First-principles data

Calculations on (100) cleavage of TiO$_2$ (P4$_2$/mnm) (rutile structure, cleaved between atomic layers 0.50 Å apart, both surfaces O-terminated) with r²SCAN (remark: on a k-mesh that may miss the band edges) yield a computed energy gap E$_g$ with the separation across the cleavage plane rigidly increased by 1.05 Å of 2.32 eV, a computed energy gap E$_g$ with the separation across the cleavage plane rigidly increased by 1.4 Å of 2.33 eV, a computed energy gap E$_g$ with the separation across the cleavage plane rigidly increased by 1.9 Å of 2.33 eV, a computed energy gap E$_g$ with the separation across the cleavage plane rigidly increased by 2.6 Å of 2.33 eV and a computed energy gap E$_g$ with the separation across the cleavage plane rigidly increased by 3.6 Å of 2.34 eV.

With r²SCAN, we obtain for cleavage on the (311) plane of CaF2 (Fm-3m) (fluorite-type structure, a corrugated cut whose sides interlock by 0.82 Å, with F outermost on both sides) (remark: this cut was chosen for its relaxed work, and a flat one may break fewer bonds; on a k-mesh that may miss the band edges) a computed energy gap E$_g$ with the separation across the cleavage plane rigidly increased by 0.15 Å of 7.87 eV, a computed energy gap E$_g$ with the separation across the cleavage plane rigidly increased by 0.3 Å of 7.58 eV, a computed energy gap E$_g$ with the separation across the cleavage plane rigidly increased by 0.45 Å of 7.27 eV, a computed energy gap E$_g$ with the separation across the cleavage plane rigidly increased by 0.53 Å of 7.11 eV, a computed energy gap E$_g$ with the separation across the cleavage plane rigidly increased by 0.6 Å of 6.97 eV and a computed energy gap E$_g$ with the separation across the cleavage plane rigidly increased by 0.8 Å of 6.60 eV.

With r²SCAN, we obtain for an ordered alloy with Zn substituting for 1 of 8 Al atoms in AlN (P6$_3$mc) (WZ structure, P3m1 Al$_7$ZnN$_8$ cell, charge state q = 0, (10$\bar{1}$0)[$\bar{1}$2$\bar{1}$0] shear loading, other σ$_{ij}$ = 0) (remark: on a k-mesh that may miss the band edges) a computed E$_{LUMO}$ − E$_{HOMO}$ (shear strain = 0%, zero if carrier-doped by the guest) of 0.00 eV, a computed E$_{LUMO}$ − E$_{HOMO}$ (shear strain = 1.4%, zero if carrier-doped by the guest) of 0.00 eV, a computed E$_{LUMO}$ − E$_{HOMO}$ (shear strain = 3.5%, zero if carrier-doped by the guest) of 0.00 eV, a computed E$_{LUMO}$ − E$_{HOMO}$ (shear strain = 7%, zero if carrier-doped by the guest) of 0.00 eV, a computed E$_{LUMO}$ − E$_{HOMO}$ (shear strain = 10.5%, zero if carrier-doped by the guest) of 0.00 eV and a computed E$_{LUMO}$ − E$_{HOMO}$ (shear strain = 14%, zero if carrier-doped by the guest) of 0.00 eV.

Calculations on (01$\bar{1}$2) cleavage of Al$_2$O$_3$ (R$\bar{3}$c) (corundum prototype, both fracture faces ending in O planes originally 1.35 Å apart) with r²SCAN (remark: on a k-mesh that may miss the band edges) yield a computed energy gap E$_g$ with the separation across the cleavage plane rigidly increased by 1.05 Å of 4.52 eV, a computed energy gap E$_g$ with the separation across the cleavage plane rigidly increased by 1.4 Å of 3.90 eV, a computed energy gap E$_g$ with the separation across the cleavage plane rigidly increased by 1.9 Å of 3.40 eV, a computed energy gap E$_g$ with the separation across the cleavage plane rigidly increased by 2.6 Å of 3.16 eV and a computed energy gap E$_g$ with the separation across the cleavage plane rigidly increased by 3.6 Å of 3.20 eV.

With HSE06, we obtain for the Σ77 (645)[11-2] symmetric tilt grain boundary in diamond-cubic Si (remark: from thin grains and few k-points, so it can be tenths of an eV off; may depend on the cell's size) a computed bandgap of 1.19 eV, a highest occupied level relative to the bulk valence band maximum of 0.00 eV and a lowest unoccupied level relative to the bulk conduction band minimum of 0.06 eV.

With r²SCAN, we obtain for an ordered alloy with Si substituting for 1 of 8 N atoms in GaN (P6$_3$mc) (wurtzite-type, uncharged Ga$_8$N$_7$Si cell in space group P3m1, [0001] tensile loading with all other stresses relaxed to zero) (remark: on a coarse k-mesh that may miss the band edges) a bandgap between the highest occupied and lowest unoccupied states at the maximum of the r2SCAN stress–strain curve (zero if the guest species contributes free carriers) of 0.00 eV.

Calculations on free-standing monolayer 1T-HfS2 with dielectric-dependent range-separated hybrid r2SCAN yield a computed bandgap of 3.05 eV.

Calculations on the (331)/[1$\bar{1}$0] symmetric tilt GB of rutile SnO$_2$ with HSE06 (remark: from thin grains and few k-points, so it can be tenths of an eV off; the two grains' band edges are offset, which narrows the gap; a lower structure may exist) yield a computed bandgap of 2.35 eV, a highest occupied level relative to the bulk valence band maximum of 0.31 eV and a lowest unoccupied level relative to the bulk conduction band minimum of -0.01 eV.

Calculations on the Σ75 (7-51)[11-2] symmetric tilt grain boundary in rock-salt MgO with HSE06 (remark: from thin grains and few k-points, so it can be tenths of an eV off; the two grains' band edges are offset, which narrows the gap) yield a computed bandgap of 5.22 eV, a highest occupied level relative to the bulk valence band maximum of 0.29 eV and a lowest unoccupied level relative to the bulk conduction band minimum of -0.95 eV.

With r²SCAN, we obtain for TaLiO$_3$ (R3c) (isostructural with LiNbO$_3$, stretched biaxially to equal strains in the (10$\bar{1}$0) plane, thickness free to change) (remark: past the first instability in r2SCAN; on a coarse k-mesh that may miss the band edges) an E$_g$ at the highest stress reached with r2SCAN of 4.13 eV.

Calculations on BN (F$\bar{4}$3m) (under uniaxial tension along [100], all other stress components relaxed) with HSE06 on r2SCAN geometries (remark: past the first instability in r2SCAN; on a coarse k-mesh that may miss the band edges) yield an E$_g$ at the highest stress reached with r2SCAN of 1.60 eV.

Calculations on the (121) twin boundary in monoclinic HfO$_2$ with PBEsol (remark: from thin grains and few k-points, so it can be tenths of an eV off) yield a computed bandgap of 3.97 eV.

Calculations on the Σ27 (115)[1-10] symmetric tilt grain boundary in diamond-cubic Ge with r²SCAN (remark: from thin grains and few k-points, so it can be tenths of an eV off) yield a computed bandgap of 0.84 eV.

Calculations on GaAs (F$\bar{4}$3m) (stretched equally in all directions within (100), thickness unconstrained) with HSE06 on r2SCAN geometries (remark: on a coarse k-mesh that may miss the band edges) yield an E$_g$ at the highest stress reached with r2SCAN of 0.00 eV.

With r²SCAN, we obtain for SiC (P6$_3$mc) (4H, (11$\bar{2}$2)[11$\bar{2}$$\bar{3}$] shear, all other stress components relaxed) (remark: on a k-mesh that may miss the band edges) a computed band gap at 0% shear strain of 2.61 eV, a computed band gap at 1.4% shear strain of 2.58 eV, a computed band gap at 3.5% shear strain of 2.49 eV, a computed band gap at 7% shear strain of 2.16 eV, a computed band gap at 10.5% shear strain of 1.78 eV and a computed band gap at 14% shear strain of 1.35 eV.

With HSE06 on r2SCAN geometries, we obtain for C (Fd$\bar{3}$m) (relaxed (111)[11$\bar{2}$] shear, constant hydrostatic P = 4 GPa, stress and strain measured from the pressurized state) (remark: on a coarse k-mesh that may miss the band edges) an E$_g$ at the highest stress reached with r2SCAN of 0.00 eV.